Relaxed structures from a DFT study of a Ga vacancy near the interface of HfO2 on GaAs(110)

They can include metastable forms and reference structures, such as a clean host or a free molecule. Learned potentials proposed many of the starting structures, and made any amorphous part.

A periodic cell (As48Ga47H4Hf39O78, charge +3), relaxed in r2SCAN:
216
Lattice="11.3358 0 0 0 12.0234 0 -0.0142 0.5917 27.5038" pbc="T T T"
As 7.068 0.112 0.035
Ga 8.195 2.288 0.102
As 1.255 0.111 0.317
As 6.895 4.391 0.312
Ga 2.842 2.029 0.44
As 1.366 4.031 0.486
Ga 8.702 10.348 0.483
Ga 2.653 10.148 0.582
Ga 8.521 6.166 0.657
As 7.336 8.309 0.665
Ga 2.623 6.046 0.818
As 1.277 8.094 0.807
Ga 5.845 0.179 2.201
As 9.822 2.188 2.192
Ga 0.023 0.237 2.407
As 4.315 2.143 2.446
Ga 5.659 4.204 2.425
As 4.303 10.246 2.387
Ga 11.31 4.096 2.471
Ga 5.701 8.248 2.505
As 4.298 6.242 2.551
As 9.964 6.155 2.61
As 9.969 10.262 2.572
Ga 11.27 8.209 2.825
Ga 8.527 2.172 4.28
As 1.45 0.233 4.423
As 7.09 0.202 4.353
Ga 2.91 2.186 4.442
As 1.463 4.197 4.433
As 7.096 4.18 4.437
Ga 2.845 10.207 4.402
Ga 2.797 6.273 4.519
As 7.116 8.215 4.496
Ga 8.521 10.224 4.511
Ga 8.522 6.185 4.57
As 1.365 8.292 4.862
As 9.915 2.201 6.324
Ga 0.023 0.173 6.421
Ga 5.695 0.19 6.355
Ga 0.002 4.235 6.398
Ga 5.686 4.171 6.433
As 4.271 10.241 6.407
As 10.014 10.152 6.438
As 4.273 2.193 6.47
As 4.292 6.208 6.47
As 9.995 6.296 6.527
Ga 5.682 8.226 6.46
As 1.36 8.17 8.237
Ga 8.519 2.19 8.343
As 7.131 12.2 8.327
As 1.453 4.199 8.364
As 7.09 4.204 8.437
Ga 2.84 6.211 8.431
Ga 2.792 10.179 8.36
Ga 8.591 10.177 8.437
As 1.406 0.191 8.465
Ga 2.837 2.17 8.453
Ga 8.51 6.202 8.451
As 7.105 8.227 8.454
As 9.974 2.214 10.317
Ga 5.663 12.169 10.3
Ga 0.068 4.199 10.353
Ga 5.606 4.181 10.424
As 9.923 6.174 10.434
Ga 0.033 8.138 10.388
Ga 5.651 8.245 10.422
As 4.162 10.202 10.418
As 4.24 2.159 10.452
As 4.246 6.241 10.458
As 9.992 10.183 10.468
Ga 0.039 12.209 10.53
Ga 8.504 2.268 12.247
As 7.264 12.181 12.166
As 1.534 4.176 12.301
As 7.026 4.205 12.397
Ga 8.397 6.216 12.364
As 7.033 8.237 12.42
As 1.429 8.122 12.467
Ga 8.586 10.121 12.498
Ga 2.724 10.195 12.459
Ga 2.91 2.126 12.57
Ga 2.966 6.15 12.59
As 1.362 12.235 12.636
Ga 5.686 12.024 13.931
Ga 0.024 4.521 14.142
As 10.024 2.363 14.183
As 9.672 6.233 14.404
Ga 11.17 8.183 14.403
As 4.141 10.197 14.383
As 4.398 2.052 14.496
Ga 5.716 4.139 14.535
Ga 5.658 8.248 14.488
As 4.338 6.181 14.631
As 9.802 10.197 14.646
Ga 11.111 12.248 14.648
H 8.987 2.437 15.283
O 1.22 5.155 15.362
O 6.481 11.651 15.587
H 6.613 8.457 15.697
O 7.017 4.13 15.943
O 0.392 8.039 16.289
O 0.069 0.732 16.507
Hf 4.37 11.922 16.634
Hf 8.324 5.639 16.76
Hf 1.544 6.274 16.855
O 8.658 7.884 17.21
O 9.039 3.829 17.32
O 3.074 1.213 17.425
O 5.846 1.2 17.448
O 6.514 6.302 17.429
Hf 10.24 9.059 17.354
Hf 7.244 11.627 17.387
O 2.735 10.762 17.482
Hf 6.918 2.875 17.626
O 3.239 7.487 17.6
O 8.518 1.323 17.669
Hf 10.377 2.351 17.676
O 2.88 4.925 17.694
O 5.081 3.791 17.844
O 5.368 10.514 17.773
O 8.986 10.664 17.794
O 0.178 5.516 18.004
Hf 4.636 5.936 18.047
Hf 1.29 12.201 18.059
O 1.074 2.47 18.203
Hf 3.195 3.026 18.39
Hf 3.701 9.293 18.487
O 0.062 10.421 18.686
O 8.702 5.962 18.762
Hf 7.405 7.581 18.95
O 10.803 0.936 19.135
O 10.64 7.93 19.052
O 5.264 7.763 19.24
O 7.252 11.794 19.481
Hf 10.543 5.918 19.648
Hf 9.328 11.684 19.616
O 7.148 3.22 19.662
O 10.414 3.466 19.679
O 2.153 9.061 19.865
O 7.702 9.291 19.878
O 1.936 0.687 19.977
O 4.332 2.149 20.037
O 4.913 5.232 19.99
O 2.236 3.763 20.055
O 4.202 10.369 20.223
Hf 0.164 9.146 20.387
Hf 0.717 2.41 20.456
Hf 6.276 10.486 20.655
O 7.24 6.833 20.841
Hf 8.768 3.392 20.943
O 8.935 1.247 20.981
Hf 5.523 3.448 20.977
O 0.665 6.388 21.04
O 10.134 10.595 21.099
Hf 3.489 0.588 21.249
O 9.405 5.284 21.233
Hf 5.25 6.79 21.291
O 3.281 7.067 21.464
Hf 2.255 5.165 21.575
O 5.429 12.117 21.61
O 10.044 8.036 21.7
Hf 3.124 9.165 21.751
O 5.29 8.826 21.888
O 0.165 1.277 22.102
O 0.885 3.695 22.134
O 7.213 4.341 22.123
O 1.139 8.921 22.247
O 4.106 4.288 22.251
O 7.531 10.85 22.347
O 2.892 1.869 22.594
Hf 8.182 6.263 22.588
O 3.063 11.062 22.582
O 5.929 2.321 22.723
Hf 9.195 9.575 22.756
Hf 9.663 0.897 22.879
O 9.314 2.99 22.867
Hf 0.199 7.25 23.082
O 5.867 6.506 23.204
O 1.767 5.891 23.399
O 7.745 8.264 23.353
Hf 6.258 12.274 23.41
O 9.995 6.047 23.628
Hf 0.947 2.411 23.766
O 10.037 11.14 23.814
Hf 5.811 8.657 23.924
Hf 4.219 3.048 23.972
Hf 7.583 3.185 24.015
O 3.529 8.818 23.953
O 7.905 1.138 24.065
O 10.25 8.595 24.209
O 5.535 10.608 24.316
O 4.592 0.963 24.505
O 7.808 5.326 24.491
O 10.71 1.451 24.633
Hf 3.421 11.391 24.571
O 1.714 12.434 24.683
O 3.997 5.055 24.797
O 2.425 3.213 24.863
O 0.182 4.23 24.944
O 5.912 3.541 25.035
Hf 5.81 5.694 25.201
O 0.888 7.276 25.204
Hf 2.028 5.257 25.305
Hf 9.804 5.092 25.389
O 0.96 9.863 25.387
Hf 11.297 11.671 25.406
O 5.677 7.634 25.58
Hf 2.57 8.54 25.675
O 8.8 3.376 25.81
Hf 10.737 8.57 26.105
O 3.417 10.315 26.334
O 3.113 6.777 26.46
O 9.748 6.77 26.604
O 10.004 10.43 26.621
H 3.921 2.601 26.829
H 6.438 8.841 26.96

A periodic cell (As48Ga47H4Hf39O78, charge +3), relaxed in r2SCAN:
216
Lattice="11.3358 0 0 0 12.0234 0 -0.0142 0.5917 27.5038" pbc="T T T"
Ga 8.176 2.259 0.049
As 1.278 0.099 0.304
As 6.897 4.369 0.292
Ga 2.852 2.03 0.427
Ga 8.695 10.363 0.441
As 1.364 4.022 0.456
Ga 8.518 6.146 0.607
Ga 2.663 10.135 0.569
As 7.351 8.297 0.652
Ga 2.629 6.029 0.802
As 1.292 8.07 0.767
Ga 5.892 0.153 2.197
As 9.818 2.141 2.157
Ga 0.049 0.222 2.381
As 4.338 2.084 2.41
Ga 11.314 4.021 2.424
Ga 5.643 4.161 2.381
As 4.323 10.231 2.379
As 4.321 6.21 2.52
Ga 5.709 8.233 2.479
As 9.97 10.258 2.531
As 10.005 6.122 2.58
Ga 11.25 8.225 2.712
Ga 8.199 6.123 4.128
Ga 8.565 2.114 4.251
As 7.123 0.14 4.369
As 1.463 0.223 4.415
Ga 2.996 2.13 4.433
As 1.52 4.144 4.353
As 7.059 4.063 4.438
Ga 2.918 10.28 4.421
Ga 2.877 6.201 4.507
As 7.112 8.223 4.524
Ga 8.571 10.209 4.49
As 1.466 8.243 4.601
As 9.918 2.13 6.339
Ga 5.747 0.178 6.385
Ga 0.355 3.75 6.388
As 4.298 10.228 6.436
Ga 0.123 0.173 6.462
As 4.306 2.157 6.488
Ga 5.674 4.174 6.461
As 4.291 6.184 6.493
As 11.287 8.027 6.547
Ga 5.665 8.198 6.49
As 10.03 10.176 6.506
Ga 8.568 2.167 8.409
As 7.094 4.142 8.45
As 1.487 4.214 8.429
Ga 2.89 10.286 8.441
As 7.164 12.179 8.37
As 1.434 0.216 8.521
Ga 2.904 2.164 8.498
Ga 2.891 6.228 8.492
As 1.475 8.253 8.484
As 7.089 8.263 8.48
Ga 8.613 10.196 8.547
Ga 8.258 6.203 8.839
As 9.99 2.198 10.374
Ga 0.071 4.168 10.411
Ga 5.716 12.194 10.363
As 4.266 2.156 10.506
Ga 5.613 4.194 10.485
As 4.256 6.239 10.523
As 9.991 6.187 10.47
Ga 0.066 8.195 10.541
Ga 5.635 8.269 10.507
As 4.202 10.245 10.484
As 10.014 10.191 10.548
Ga 0.057 12.222 10.593
As 7.284 12.207 12.234
Ga 8.493 2.3 12.289
As 1.544 4.188 12.34
As 7.031 4.219 12.448
Ga 8.377 6.239 12.401
As 7.037 8.259 12.469
Ga 2.74 10.231 12.531
Ga 8.575 10.153 12.543
Ga 2.92 2.147 12.62
As 1.467 8.135 12.561
Ga 2.976 6.167 12.678
As 1.378 12.253 12.674
Ga 5.667 12.126 13.959
As 10.025 2.368 14.209
Ga 0 4.517 14.16
As 9.687 6.26 14.411
Ga 11.178 8.221 14.427
As 4.168 10.24 14.423
Ga 5.652 8.264 14.531
As 4.348 2.095 14.582
Ga 5.691 4.189 14.555
As 4.304 6.211 14.747
As 9.795 10.214 14.686
Ga 11.11 12.254 14.665
H 8.979 2.456 15.299
O 1.192 5.109 15.395
O 6.484 11.695 15.602
H 6.631 8.484 15.722
O 7.023 4.152 15.951
O 0.401 8.046 16.304
O 0.078 0.744 16.518
Hf 4.373 11.943 16.651
Hf 8.326 5.651 16.754
Hf 1.561 6.276 16.84
O 8.666 7.901 17.213
O 9.055 3.848 17.317
O 6.522 6.322 17.437
Hf 10.244 9.076 17.354
Hf 7.247 11.645 17.391
O 3.079 1.211 17.473
O 5.851 1.219 17.474
O 2.733 10.77 17.49
Hf 6.923 2.892 17.625
O 3.234 7.506 17.633
O 8.528 1.339 17.675
Hf 10.385 2.365 17.671
O 2.883 4.938 17.709
O 5.378 10.532 17.794
O 8.986 10.675 17.81
O 5.089 3.808 17.855
O 0.203 5.541 18.019
Hf 4.634 5.959 18.033
Hf 1.294 12.212 18.07
O 1.08 2.483 18.211
Hf 3.205 3.041 18.389
Hf 3.701 9.312 18.489
O 0.063 10.438 18.691
O 8.71 5.975 18.759
Hf 7.419 7.598 18.943
O 10.807 0.954 19.141
O 10.64 7.949 19.057
O 5.276 7.783 19.246
O 7.261 11.816 19.491
Hf 10.548 5.937 19.643
Hf 9.334 11.7 19.613
O 7.156 3.238 19.661
O 10.42 3.481 19.678
O 2.154 9.079 19.872
O 7.708 9.302 19.892
O 1.929 0.689 19.996
O 4.336 2.157 20.047
O 4.905 5.247 19.993
O 2.247 3.768 20.057
O 4.195 10.393 20.23
Hf 0.167 9.166 20.384
Hf 0.721 2.422 20.45
Hf 6.276 10.503 20.641
O 7.249 6.841 20.835
Hf 8.776 3.403 20.934
O 8.937 1.264 20.985
Hf 5.525 3.465 20.967
O 0.67 6.397 21.044
O 10.136 10.613 21.102
Hf 3.493 0.595 21.247
O 9.412 5.294 21.233
Hf 5.257 6.818 21.268
O 3.286 7.081 21.466
Hf 2.271 5.175 21.561
O 5.432 12.126 21.615
O 10.044 8.045 21.692
Hf 3.124 9.178 21.748
O 5.293 8.846 21.886
O 0.166 1.289 22.102
O 0.898 3.705 22.131
O 7.216 4.349 22.119
O 4.105 4.283 22.252
O 1.139 8.934 22.25
O 7.531 10.858 22.348
O 2.894 1.869 22.603
Hf 8.186 6.271 22.576
O 3.07 11.069 22.592
O 5.936 2.328 22.721
Hf 9.194 9.586 22.741
Hf 9.666 0.909 22.874
O 9.32 3.004 22.868
Hf 0.204 7.254 23.059
O 5.868 6.517 23.191
O 7.749 8.27 23.348
O 1.776 5.901 23.389
Hf 6.265 12.277 23.408
O 9.999 6.058 23.622
Hf 0.955 2.418 23.754
O 10.04 11.147 23.808
Hf 5.819 8.668 23.914
O 3.539 8.819 23.947
Hf 4.221 3.048 23.966
Hf 7.575 3.191 23.988
O 7.91 1.147 24.064
O 10.249 8.602 24.195
O 5.542 10.614 24.325
O 4.599 0.968 24.508
O 7.812 5.327 24.482
O 10.719 1.455 24.632
Hf 3.431 11.396 24.572
O 1.723 12.434 24.69
O 3.997 5.061 24.782
O 2.43 3.215 24.866
O 0.186 4.227 24.919
O 5.914 3.551 25.032
Hf 5.811 5.703 25.169
O 0.888 7.276 25.191
Hf 2.03 5.257 25.282
Hf 9.811 5.085 25.366
O 0.966 9.862 25.373
Hf 11.301 11.672 25.387
O 5.687 7.639 25.574
Hf 2.573 8.535 25.652
O 8.806 3.371 25.796
Hf 10.744 8.571 26.078
O 3.423 10.301 26.335
O 3.114 6.774 26.452
O 9.752 6.764 26.593
O 10.009 10.429 26.613
H 3.924 2.619 26.813
H 6.422 8.782 26.97
As 7.025 0.681 27.491

A periodic cell (As48Ga47H4Hf39O78, charge +2, net moment 1 μB), relaxed in r2SCAN:
216
Lattice="11.3358 0 0 0 12.0234 0 -0.0142 0.5917 27.5038" pbc="T T T"
Ga 8.193 2.263 0.079
As 1.277 0.097 0.307
As 6.907 4.374 0.297
Ga 2.854 2.033 0.436
As 1.363 4.028 0.452
Ga 8.699 10.362 0.466
Ga 2.669 10.137 0.58
Ga 8.527 6.143 0.668
As 7.363 8.296 0.667
Ga 2.639 6.029 0.807
As 1.298 8.071 0.762
Ga 5.878 0.156 2.201
As 9.825 2.16 2.171
Ga 0.032 0.224 2.381
As 4.34 2.101 2.412
Ga 11.304 4.072 2.424
Ga 5.671 4.176 2.404
As 4.335 10.217 2.382
As 4.331 6.213 2.521
Ga 5.745 8.22 2.516
As 9.976 10.247 2.547
As 9.963 6.118 2.648
Ga 11.239 8.189 2.709
Ga 8.526 2.134 4.255
As 7.122 0.136 4.361
As 1.458 0.227 4.406
Ga 2.98 2.138 4.428
As 7.091 4.112 4.423
As 1.513 4.155 4.352
Ga 2.914 10.283 4.411
Ga 2.885 6.202 4.51
As 7.161 8.158 4.525
Ga 8.538 10.181 4.492
Ga 8.505 6.088 4.625
As 1.471 8.245 4.59
As 9.911 2.134 6.326
Ga 5.739 0.18 6.369
Ga 0.272 3.835 6.362
Ga 5.69 4.154 6.418
As 4.295 10.23 6.425
Ga 0.113 0.183 6.45
As 4.296 2.159 6.476
As 4.316 6.187 6.484
As 11.287 8.027 6.54
Ga 5.689 8.217 6.451
As 10.029 10.181 6.491
Ga 8.561 2.171 8.389
As 7.086 4.139 8.429
As 1.472 4.228 8.398
Ga 2.894 10.29 8.43
As 7.161 12.178 8.358
As 1.432 0.219 8.509
Ga 2.888 2.177 8.476
Ga 2.899 6.228 8.467
As 1.488 8.258 8.476
As 7.095 8.256 8.456
Ga 8.61 10.191 8.526
Ga 8.317 6.193 8.661
Ga 5.715 12.198 10.347
As 9.992 2.205 10.357
Ga 0.071 4.187 10.385
As 9.974 6.19 10.409
As 4.263 2.163 10.485
Ga 5.624 4.198 10.461
As 4.26 6.237 10.508
Ga 0.068 8.185 10.518
Ga 5.651 8.26 10.48
As 4.213 10.242 10.471
As 10.016 10.187 10.533
Ga 0.053 12.224 10.575
As 7.287 12.207 12.223
Ga 8.5 2.3 12.272
As 1.541 4.191 12.325
As 7.036 4.219 12.433
Ga 8.386 6.238 12.357
As 1.465 8.132 12.55
As 7.04 8.255 12.456
Ga 8.579 10.15 12.525
Ga 2.747 10.228 12.513
Ga 2.924 2.149 12.598
Ga 2.981 6.166 12.659
As 1.381 12.251 12.659
Ga 5.673 12.123 13.949
Ga 0.002 4.516 14.148
As 10.028 2.363 14.201
As 9.682 6.256 14.39
Ga 11.178 8.214 14.417
As 4.17 10.238 14.413
Ga 5.697 4.188 14.539
Ga 5.656 8.258 14.518
As 4.35 2.092 14.57
As 4.303 6.207 14.741
As 9.798 10.21 14.681
Ga 11.118 12.249 14.653
H 8.982 2.444 15.292
O 1.186 5.102 15.397
O 6.486 11.697 15.6
H 6.629 8.48 15.714
O 7.025 4.15 15.949
O 0.401 8.039 16.303
O 0.08 0.741 16.516
Hf 4.374 11.942 16.64
Hf 8.33 5.647 16.745
Hf 1.564 6.272 16.834
O 8.667 7.898 17.211
O 9.062 3.846 17.31
Hf 10.245 9.074 17.349
O 6.527 6.318 17.434
Hf 7.247 11.642 17.389
O 3.082 1.21 17.471
O 5.853 1.218 17.472
O 2.735 10.768 17.487
Hf 6.925 2.891 17.622
O 3.236 7.505 17.632
O 8.529 1.337 17.676
Hf 10.387 2.359 17.666
O 2.886 4.936 17.71
O 5.377 10.53 17.785
O 8.987 10.674 17.809
O 5.091 3.805 17.852
O 0.211 5.541 18.023
Hf 4.637 5.957 18.03
Hf 1.296 12.209 18.068
O 1.082 2.48 18.211
Hf 3.208 3.038 18.39
Hf 3.705 9.31 18.488
O 0.066 10.433 18.689
O 8.713 5.969 18.754
Hf 7.42 7.591 18.942
O 10.808 0.949 19.139
O 10.636 7.947 19.058
O 5.279 7.778 19.242
O 7.26 11.81 19.491
Hf 10.549 5.935 19.643
Hf 9.335 11.697 19.615
O 7.159 3.236 19.661
O 10.421 3.477 19.678
O 2.156 9.079 19.872
O 7.707 9.297 19.887
O 1.933 0.687 19.994
O 4.34 2.155 20.046
O 4.915 5.244 19.989
O 2.249 3.765 20.058
O 4.203 10.385 20.228
Hf 0.168 9.161 20.385
Hf 0.723 2.42 20.45
Hf 6.281 10.497 20.648
O 7.251 6.838 20.836
Hf 8.778 3.401 20.937
O 8.938 1.26 20.983
Hf 5.53 3.462 20.97
O 0.671 6.397 21.043
O 10.138 10.608 21.101
Hf 3.495 0.595 21.249
O 9.414 5.293 21.234
Hf 5.26 6.808 21.274
O 3.289 7.077 21.462
Hf 2.267 5.174 21.565
O 5.433 12.121 21.616
O 10.046 8.043 21.697
Hf 3.127 9.174 21.75
O 5.295 8.838 21.887
O 0.167 1.287 22.1
O 0.894 3.704 22.128
O 7.22 4.347 22.122
O 1.142 8.928 22.249
O 4.109 4.287 22.25
O 7.536 10.857 22.348
O 2.895 1.872 22.597
Hf 8.188 6.269 22.583
O 3.068 11.067 22.588
O 5.936 2.326 22.719
Hf 9.198 9.582 22.75
Hf 9.668 0.903 22.876
O 9.323 2.998 22.866
Hf 0.204 7.253 23.071
O 5.872 6.512 23.195
O 1.777 5.898 23.39
O 7.749 8.27 23.35
Hf 6.264 12.277 23.411
O 9.998 6.055 23.629
Hf 0.949 2.42 23.758
O 10.039 11.145 23.811
Hf 5.815 8.662 23.92
O 3.539 8.816 23.947
Hf 4.224 3.05 23.967
Hf 7.587 3.19 24.003
O 7.912 1.144 24.062
O 10.252 8.6 24.203
O 5.541 10.611 24.319
O 4.597 0.966 24.503
O 7.814 5.329 24.489
O 10.717 1.452 24.631
Hf 3.426 11.394 24.573
O 1.722 12.439 24.684
O 4.003 5.056 24.789
O 2.429 3.217 24.857
O 0.184 4.228 24.919
O 5.918 3.544 25.03
Hf 5.816 5.697 25.19
O 0.889 7.276 25.19
Hf 2.033 5.256 25.292
Hf 9.812 5.091 25.384
O 0.966 9.866 25.365
Hf 11.305 11.67 25.398
O 5.689 7.635 25.576
Hf 2.569 8.537 25.662
O 8.811 3.373 25.798
Hf 10.741 8.569 26.096
O 3.425 10.306 26.331
O 3.119 6.775 26.446
O 9.758 6.767 26.609
O 10.014 10.428 26.616
H 3.911 2.614 26.805
H 6.438 8.801 26.983
As 7.035 0.687 27.499

A periodic cell (As48Ga47H4Hf39O78, charge +1), relaxed in r2SCAN:
216
Lattice="11.3358 0 0 0 12.0234 0 -0.0142 0.5917 27.5038" pbc="T T T"
As 7.041 0.086 0.002
Ga 8.211 2.245 0.108
As 1.308 0.057 0.326
As 6.904 4.354 0.296
Ga 2.889 2.002 0.44
As 1.403 3.998 0.425
Ga 8.69 10.352 0.484
Ga 2.708 10.094 0.61
Ga 8.519 6.124 0.679
As 7.365 8.278 0.694
Ga 2.668 6.005 0.809
As 1.311 8.042 0.761
Ga 5.854 0.131 2.215
As 9.829 2.159 2.181
Ga 0.023 0.212 2.383
As 4.328 2.098 2.441
Ga 0.016 4.069 2.4
Ga 5.691 4.159 2.43
As 4.379 10.148 2.421
As 4.342 6.19 2.544
As 9.974 6.084 2.623
Ga 5.842 8.141 2.63
As 9.968 10.229 2.559
Ga 11.231 8.166 2.708
Ga 8.499 2.064 4.281
As 1.452 0.231 4.401
Ga 2.909 2.191 4.439
As 7.133 4.093 4.425
As 1.405 4.169 4.414
Ga 2.908 10.281 4.41
As 7.103 12.091 4.354
Ga 2.837 6.163 4.5
Ga 8.522 10.104 4.516
As 7.332 7.961 4.622
As 1.464 8.248 4.59
Ga 8.886 5.803 4.841
Ga 10.971 4.424 6.153
As 9.914 2.183 6.299
Ga 5.705 0.185 6.353
Ga 0.093 0.26 6.437
Ga 5.679 4.168 6.386
Ga 5.711 8.179 6.427
As 4.303 10.209 6.414
As 4.266 2.18 6.459
As 4.28 6.185 6.477
As 11.276 8.092 6.549
As 10.028 10.243 6.494
As 1.258 4.314 8.187
Ga 8.547 2.172 8.329
As 7.124 12.195 8.348
Ga 2.76 2.3 8.39
As 7.061 4.143 8.419
Ga 2.807 6.2 8.438
Ga 2.885 10.322 8.411
As 1.419 0.257 8.487
As 1.48 8.297 8.473
As 7.075 8.268 8.463
Ga 8.585 10.215 8.512
Ga 8.263 6.197 8.74
Ga 5.657 0.223 10.315
As 9.968 2.24 10.321
Ga 0.077 4.218 10.301
As 4.18 2.214 10.42
Ga 5.585 4.215 10.441
As 9.959 6.21 10.434
Ga 0.028 0.237 10.545
As 4.213 6.251 10.473
Ga 0.042 8.219 10.502
Ga 5.61 8.275 10.469
As 9.989 10.219 10.525
As 4.186 10.27 10.462
Ga 8.484 2.318 12.239
As 7.244 12.238 12.197
As 1.509 4.21 12.286
As 7.007 4.233 12.418
Ga 8.355 6.257 12.359
As 1.442 8.15 12.539
As 7.004 8.272 12.452
Ga 8.542 10.175 12.506
Ga 2.719 10.251 12.497
Ga 2.904 2.177 12.566
Ga 2.958 6.177 12.629
As 1.357 12.276 12.639
Ga 5.651 12.146 13.94
Ga 11.315 4.521 14.118
As 10.004 2.37 14.183
As 9.661 6.263 14.387
Ga 11.158 8.224 14.404
As 4.143 10.26 14.402
Ga 5.677 4.196 14.527
Ga 5.624 8.274 14.513
As 4.317 2.109 14.56
Ga 11.104 12.258 14.633
As 4.272 6.216 14.728
As 9.774 10.221 14.673
H 8.954 2.456 15.268
O 1.152 5.087 15.391
O 6.471 11.707 15.592
H 6.588 8.492 15.719
O 7.011 4.153 15.944
O 0.39 8.038 16.294
O 0.071 0.744 16.508
Hf 4.365 11.942 16.629
Hf 8.32 5.643 16.735
Hf 1.559 6.267 16.812
O 8.657 7.902 17.208
O 9.058 3.844 17.299
Hf 10.237 9.075 17.341
O 6.518 6.318 17.43
Hf 7.238 11.643 17.379
O 3.073 1.207 17.467
O 5.845 1.219 17.468
O 2.727 10.766 17.485
Hf 6.918 2.891 17.615
O 3.229 7.503 17.632
O 8.519 1.338 17.665
Hf 10.38 2.354 17.654
O 2.881 4.932 17.695
O 5.369 10.53 17.775
O 8.979 10.675 17.805
O 5.086 3.804 17.852
O 0.217 5.546 18.022
Hf 4.631 5.957 18.027
Hf 1.287 12.208 18.061
O 1.074 2.476 18.207
Hf 3.202 3.036 18.383
Hf 3.7 9.309 18.484
O 8.709 5.966 18.745
O 0.059 10.429 18.685
Hf 7.416 7.587 18.938
O 10.798 0.944 19.13
O 10.626 7.946 19.055
O 5.276 7.778 19.239
O 7.253 11.806 19.484
Hf 10.546 5.932 19.636
Hf 9.327 11.69 19.614
O 7.156 3.232 19.656
O 10.414 3.473 19.672
O 2.152 9.079 19.87
O 7.706 9.295 19.88
O 1.927 0.682 19.988
O 4.337 2.151 20.041
O 4.912 5.243 19.985
O 2.245 3.762 20.051
O 4.202 10.379 20.224
Hf 0.718 2.416 20.445
Hf 0.163 9.154 20.384
Hf 6.28 10.49 20.647
O 7.25 6.834 20.833
Hf 8.775 3.396 20.937
O 8.935 1.253 20.982
Hf 5.527 3.457 20.968
O 0.667 6.394 21.036
O 10.137 10.604 21.101
Hf 3.491 0.59 21.244
O 9.409 5.289 21.228
Hf 5.259 6.804 21.275
O 3.287 7.073 21.457
Hf 2.262 5.172 21.561
O 5.429 12.114 21.612
O 10.046 8.041 21.699
Hf 3.125 9.169 21.75
O 5.294 8.833 21.884
O 0.165 1.282 22.095
O 0.889 3.698 22.12
O 7.22 4.341 22.121
O 4.106 4.283 22.244
O 1.141 8.921 22.246
O 7.538 10.854 22.342
O 2.892 1.869 22.588
Hf 8.184 6.263 22.583
O 3.066 11.062 22.584
O 5.934 2.32 22.711
Hf 9.2 9.576 22.757
Hf 9.669 0.893 22.876
O 9.324 2.991 22.862
Hf 0.202 7.248 23.076
O 5.871 6.507 23.192
O 7.747 8.265 23.347
O 1.774 5.891 23.384
Hf 6.262 12.273 23.407
O 9.995 6.048 23.625
Hf 0.946 2.417 23.755
O 10.04 11.138 23.815
Hf 5.811 8.651 23.923
O 3.539 8.812 23.947
Hf 4.225 3.043 23.963
Hf 7.596 3.183 24.013
O 7.912 1.137 24.057
O 10.254 8.592 24.208
O 5.543 10.604 24.311
O 4.594 0.957 24.494
O 7.812 5.325 24.489
O 10.719 1.443 24.63
Hf 3.424 11.383 24.574
O 1.724 12.432 24.678
O 2.429 3.21 24.847
O 4.008 5.045 24.785
O 0.183 4.221 24.91
O 5.92 3.533 25.024
Hf 5.82 5.686 25.204
O 0.892 7.268 25.186
Hf 2.038 5.249 25.293
Hf 9.813 5.084 25.387
O 0.967 9.862 25.364
Hf 11.311 11.663 25.411
O 5.702 7.626 25.577
Hf 2.568 8.53 25.671
O 8.811 3.366 25.794
Hf 10.741 8.561 26.108
O 3.436 10.295 26.328
O 3.133 6.767 26.434
O 9.761 6.758 26.608
O 10.016 10.419 26.62
H 3.929 2.559 26.792
H 6.383 8.802 27.055
